DFT results

[PET-MAD-S 1.6 (machine-learned potential)] Sc3AsS in P2_1/m: volume = 20.4 Å³ per atom